Calculated properties

M06 gives In2Al3As2Sb3 (space group Imm2) a theoretical min. direct gap of 1.539 eV.